First-principles data

Formula  Case  Theory  Remark  Result
Pca2₁ Hf0.5Zr0.5O2 with 18.8% In on cation sites, compensated by vacancies on 4.69% of O sites  stress-free, one quasi-random Hf13Zr13In6O61 cell, single domain, axis 1 the long one and 3 along the polarization as counted from fluorite  LDA  not checked against measurements; the polar phase is strongly distorted; a more distorted form of the stress-free polar phase is lower  C44 65 GPa; C55 63 GPa; C66 83 GPa
amorphous SiO2 surface with an OH density of 4.1 nm⁻²  RuO4 adsorbed on a full inhibitor layer of butyltrihydroxysilane (bound by Si(nBu)(OH)3 + H* → SiC4H11O2* + H2O; 2.8 per nm²), 1.45 nm² cell, gas at 10 Pa  transition-state theory on HSE06-D3(BJ)//r²SCAN+rVV10  not checked against measurements; one patch of a glass that a learned potential made; the slab has a lower form; with estimated vibrations  log₁₀ of the equilibrium fractional surface coverage of the undissociated molecule at 250 °C, reactions excluded -7.6